First-principles data

sapphire (Al$_{2}$O$_{3}$), zinc–zinc complex (ZnAl–ZnAl), charge 0, spin 1, about Ci symmetry, nucleus: O with 3 Al at 1.85 to 1.93 Å and 1 Zn at 2.10 Å, 2.51 Å from the atom with the most spin, mean of 2 alike / r2SCAN on HSE06 geometries (remark: HSE06, which gave the structure, may spread the hole too far) / electric quadrupole interaction constant eQV_zz/h of O-17: 2.39 MHz / N↑ − N↓ in the atom's Voronoi cell: 0.089 electrons
the gas-phase ion-pair formation e⁻ + MoO(NMe2) → MoO⁻ + NMe2⁺ (rearranged) + e⁻ / B2GP-PLYP-D3(BJ)//ωB97X-D3(BJ) (remark: not checked against measurements; a ground state's spin is unsure) / thermochemical threshold at 0 K: 8.45 eV
the product complex of the gas-phase ligand exchange HfI4 + In(CH3)3 → Hf(CH3)I3 + In(CH3)2I, singlet / ωB97X-D3(BJ) / indium–iodine distance for the bond that the reaction forms: 2.83 Å / bond order (Mayer) of the In–I bond formed on going from reactants to products: 0.53
HfAl$_{2}$O$_{5}$ in non-crystalline form, reaction Hf-O + HCl → Hf-Cl + H-O of one molecule with one Hf-O bond, one representative bond of length 2.07 Å between the attacked Hf (bound to 7 O) and the departing O (bound to 1 Al and 2 Hf, at 109° and 114° to the bond) / PBE0-D3(BJ) on r2SCAN+rVV10 geometries (remark: a learned potential made the glass) / computed Γ-point band gap of the cell before the molecule is introduced: 6.57 eV
amorphous oxide with a metal composition of In:Ga:Zn = 1:3:6, Zn atom (bonded to 4 O; 2.94 Å from the defect) at an O vacancy (charge +2; the missing O was bonded to 1 Ga and 2 Zn; nearest metals Zn at 2.3 Å, Zn at 2.4 Å, Ga at 2.5 Å, Zn at 2.9 Å and Ga at 3.0 Å) / HSE06 on r2SCAN geometries (remark: such values missed their lab check; a learned potential made the glass) / C_Q(⁶⁷Zn): 30.1 MHz
aqueous cleavage of the Si-Ge bond of Si(OH)-Ge at a corner of a ten-atom cage cut from silicon and capped with H, as on a (111) face, with Si elsewhere (a cluster model of SiGe) by OH⁻, direct mechanism with no adduct intermediate, 3 additional explicit waters, etchant concentration 1 mol/L / LC-ωPBE-D3(BJ)/SMD//B3LYP-D4 (remark: this method missed its lab check; the change with temperature is unreliable; ωB97M-V's barriers for Ge and SiGe are far above those from measured etch rates) / log10 k (Eyring, per bond, k in s⁻¹, 80 °C, 1 M etchant): 3.0
wurtzite AlN, germanium–germanium complex (GeAl–GeAl), charge +1, spin 1/2, about Cs symmetry, nucleus: Al with 4 N at 1.88 to 1.90 Å, 6.23 Å from the atom with the most spin, mean of 2 alike / HSE06 hybrid DFT (remark: this charge is never the stable one) / e²qQ/h of ²⁷Al: 1.84 MHz / EFG asymmetry parameter η: 0.06 / N↑ − N↓ in the atom's Voronoi cell: 0.003 electrons / N$_{s}$↑ − N$_{s}$↓ in the atom's PAW sphere: 0.002 electrons / N$_{p}$↑ − N$_{p}$↓ in the atom's PAW sphere: 0.001 electrons
4-layer GaS slab stacked AbbA BaaB AbbA BaaB from bottom to top, stacking order: bottom → top, anions: uppercase / rev-vdW-DF2 (remark: not checked against measurements) / difference in mean electrostatic potential at the atomic sites (layer 2 minus layer 1, counted from the bottom): 7.9 mV / difference in mean electrostatic potential at the atomic sites (layer 3 minus layer 2, counted from the bottom): 0.0 mV / difference in mean electrostatic potential at the atomic sites (layer 4 minus layer 3, counted from the bottom): -7.9 mV
zinc-blende AlAs, vacancy–beryllium complex (VAs–BeAl), charge-state-specific ground-state geometry / r2SCAN meta-GGA (remark: not checked against measurements) / relaxation volume in charge state 0: -21.3 Å³ / slope of the defect formation energy versus biaxial strain in the (001) plane (tensile positive) for charge state 0: 106 meV/% / strain derivative of the defect formation energy for uniaxial stress along [110] (tensile strain positive), charge state 0, minimum over defect orientations: 19 meV/% / strain sensitivity of the defect formation energy under [110] uniaxial tensile stress, signed maximum over orientations (q = 0): 85 meV/%
alpha-quartz SiO$_{2}$ (#154), lithium–zirconium complex (Li$_{i}$–Zr$_{Si}$), charge-state-specific ground-state geometry / HSE06 hybrid DFT (remark: the supercell may bias an open shell's anisotropy; not checked against measurements) / (+1/0) charge transition level above the VBM at -1.5% hydrostatic volume change: 6.078 eV / (+1/0) charge transition level above the VBM at +1.5% hydrostatic volume change: 5.916 eV / defect level E(+1/0) − E$_{v}$ in the most stable orientation, uniaxially stressed along [100] to -1% strain: 6.069 eV / defect level E(+1/0) − E$_{v}$ in the most stable orientation, uniaxially stressed along [100] to +1% strain: 5.911 eV
bare (111)-oriented aluminum surface, ordered monolayer of the amine C12H27N (R-NH2 → RNH2*, R = dodecyl), molecular coverage 4.84 nm⁻², 1 per periodic cell / optB88-vdW on rev-vdW-DF2 geometries (remark: not checked against measurements; a thicker slab binds a little more weakly) / SAM formation energy per molecule vs the unfunctionalized surface and gas-phase precursor (negative if exothermic): -1.95 eV
one carbon atom introduced into the amorphous Ta$_{4}$N$_{5}$ structure, zero-point energy omitted, average of the model structures / r2SCAN meta-GGA (remark: not checked against measurements; a most stable site has a host atom moved to another place, and a lower one may have been missed; an unconverged hop may be higher; a cell of the glass isn't fully settled; the settled glass's own saddles weren't calculated, which makes the barrier unsure; for H in metallic glasses such barriers are mostly above the measured ones; a learned potential made the glass) / activation barrier for diffusion: 4.18 eV
SiO$_{2}$/Si(001) stack compressed biaxially by 1.5%, Si atom (bonded to 4 O at 1.53 to 1.68 Å; 1.5 Å from the defect's centre; 4.0 Å into the amorphous SiO2 from the interface) at an O dangling bond (backed by one Si) (charge -1; 5.4 Å into the amorphous SiO2 from the interface) in a stack / r2SCAN ΔSCF on HSE06 geometries (remark: atoms' shifts narrowly missed their lab check; one small model of the interface; the frozen core made Si's shifts 12% too large in test molecules) / ΔBE (Si 2p, same atom, with defect minus without): -2.72 eV
zircon-type ZrSiO$_{4}$, phosphorus–fluorine complex (PSi–FO), charge 0, atom: P with 3 O at 1.57 to 1.59 Å and 1 Si at 2.34 Å, part of the defect / r2SCAN ΔSCF (remark: such values missed their lab check, which had only other elements) / P 2p core-level binding energy shift relative to substitutional P on the Si site in charge state +1: -2.42 eV / initial-state contribution to the P 2p core-level shift relative to substitutional P on the Si site in charge state +1: -2.08 eV / core-hole screening contribution to the P 2p binding-energy shift with respect to substitutional P_Si with charge +1: -0.34 eV
amorphous oxide with a metal composition of In:Ga:Zn = 3:2:1, O atom (neighbours Ga at 1.81 Å (which has 4 O), Ga at 1.88 Å (5 O), In at 2.10 Å (6 O); 3.44 Å from the defect) at an O vacancy (charge 0; the missing O was bonded to 3 In and 1 Ga; nearest metals In at 1.9 Å, In at 2.1 Å, In at 2.4 Å, Ga at 2.4 Å and Ga at 3.7 Å) / r2SCAN meta-GGA (remark: not checked against measurements; a learned potential made the glass; it may ionize in a larger cell; with the core hole its sign may differ) / O 1s BE shift (initial state only) vs. mean O BE of the defect-free film: -1.05 eV / O 1s BE shift (initial state only, same atom, defective minus pristine): -0.46 eV
β-Si$_{3}$N$_{4}$(10$\bar{1}$0) with 4.5 NH$_{2}$ and 4.5 NH per nm², in which Br has replaced 0.8 NH$_{2}$ per nm², reaction NH2(surface) + HBr(g) → Br(surface) + NH3(g), in-plane supercell area: 1.32 nm2 / HSE06//r2SCAN+rVV10 (remark: not checked against measurements) / average reaction energy from zero to this coverage: -0.22 eV